First-principles data

scandium molybdenum oxide (Sc2MoO6) [P321] / r2SCAN+U / volume 11.6 A^3/atom
KAsP2S6 [P21] / r2SCAN+rVV10 (remark: without LO-TO splitting) / ω_max(Γ) 678 1/cm
SrGa2Ge2 [I4/mmm] / r2SCAN+rVV10 / crystal density 5.62 g cm⁻³ / signed distance to the hull of all other phases (positive above) 119 meV atom⁻¹ / cohesive energy per atom 3.55 eV per atom / electronic density of states at the Fermi level N(EF) 0.34 per eV per atom
barium gallium tin hydride (BaGaSnH) [P-3m1] / an independent-particle absorption spectrum (r2SCAN, shifted to G0W0's gap) / difference in optical absorption threshold between polarizations 0.02 eV / theoretical maximum solar cell efficiency for a film 500 nm thick 16.7 % / optical absorption coefficient α at 1064 nm 8.74 per μm / Δn(1064 nm) 0.886 / refractive index at 1064 nm 4.35 / calculated absorption onset offset E_onset − Eg 0.13 eV
lithium thallium mercury oxide (LiTlHgO3) [C2/m] / r²SCAN / formation energy from the elements -0.89 eV per atom
IOTi [Pmmn] / r2SCAN, from the optical spectrum / Drude plasma frequency 2.53 eV
intermetallic Sr2CaMgSn2 [P-4m2] / r2SCAN+rVV10 / formation energy from the elements -0.73 eV per atom
ClO4Ta [Pc] / r²SCAN / clamped-ion dielectric permittivity ε(∞) 4.15